Computed values

## TlInUCl$_6$ (P$\bar{3}$1c)
r2SCAN+U shifted to the HSE06 gap results
refractive index at long wavelengths: 1.81
electronic permittivity: 3.27
refractive index at 589 nm: 1.86
birefringence at long wavelengths: 0.064
birefringence at 589 nm: 0.075
onset of direct absorption at 1 per μm: 3.38 eV

## RuBi$_4$I$_2$ (I4/m)
r2SCAN + SOC results
valence spin splitting: 0.00 meV
valence spin splitting coefficient α: 0.00 eV Å
conduction spin splitting: 0.00 meV
conduction spin splitting coefficient α: 0.00 eV Å

## Sn$_4$GeS$_6$ (Cc)
r2SCAN+rVV10 results
remark: elastically unstable
elastic constant (C11): 40.0 GPa
elastic constant (C12): 18.2 GPa
elastic constant (C13): 14.1 GPa
elastic constant (C22): 39.9 GPa
elastic constant (C23): 11.7 GPa
elastic constant (C33): 48.4 GPa

## ThCd$_2$Pb (P4/mmm)
r²SCAN results
mean Bader basin volume (Th): 25.8 Å³
mean Bader basin volume (Cd): 25.2 Å³
mean Bader basin volume (Pb): 30.6 Å³

## SrMgHgF$_6$ (P$\bar{3}$1c)
r2SCAN shifted to the HSE06 gap results
refractive index at long wavelengths: 1.49
electronic permittivity: 2.23
refractive index at 589 nm: 1.50
birefringence at long wavelengths: 0.032
birefringence at 589 nm: 0.034
Abbe number: 61

## Hg$_3$MoSe$_2$F$_6$ (P$\bar{1}$)
r2SCAN+U results
energy above hull: 0.0 meV/atom
density: 7.11 g/cm³
formation energy with spin-orbit coupling: -1.728 eV/atom

## BaSrMgF$_6$ (P$\bar{3}$1c)
r²SCAN results
energy of formation: -3.98 eV per atom

## SnSbTeSe$_2$ (P2$_1$/m)
r2SCAN+rVV10 results
absorption of a small sphere in water (400 to 700 nm): 7.2 μm²/μm³
absorption of a small sphere in water (700 to 1350 nm): 3.3 μm²/μm³

## K2HfCl2F4 (C2/m)
r²SCAN results
energy above hull: 44 meV/atom
cohesive energy: 4.79 eV/atom
density: 3.64 g/cm³
formation energy with spin-orbit coupling: -3.213 eV/atom

## AuZnSb (F$\bar{4}$3m)
r²SCAN results
states at Fermi level with spin-orbit coupling: 0.25 per eV per atom

## Ca2Zn4GaGe3 (P-4m2)
r²SCAN results
energy of formation: -0.40 eV per atom

## Pd$_2$AgAl$_8$ (C2/m)
r²SCAN results
elastic constant (C44): 67.1 GPa
elastic constant (C55): 56.4 GPa
elastic constant (C66): 56.5 GPa
elastic constant (C15): 8.7 GPa
elastic constant (C25): -8.6 GPa
elastic constant (C35): 2.7 GPa

## Os$_2$NBr$_8$ (C2/m)
r2SCAN+rVV10 results
electron density of states mass: 5.0 m_e
effective density of conduction states at 300 K: 2.8e+20 per cm³
distance to the next conduction band of its spin: 0.22 eV
hole mass: 1.2 m_e
hole density of states mass: 5.1 m_e
effective density of valence states at 300 K: 2.9e+20 per cm³

## Y$_3$Sc$_3$RuBi$_2$ (P$\bar{6}$2m)
r2SCAN+rVV10 results
field gradient Vzz (Y): -4.61 ×10²¹ V/m²
field gradient's asymmetry (Y): 0.31
field gradient Vzz (Sc): 2.41 ×10²¹ V/m²
field gradient's asymmetry (Sc): 0.38
quadrupole coupling size (Sc): 12.8 MHz
highest NQR line (Sc): 2.71 MHz

## Ca$_3$SiP$_4$ (Pnma)
r²SCAN results
nearest neighbours (Si–P): 2.17 Å
nearest neighbours (P–P): 2.27 Å
nearest neighbours (Ca–P): 2.81 Å

## Sc$_3$ZrZn$_8$ (P3m1)
r²SCAN results
calculated band gap: 0.00 eV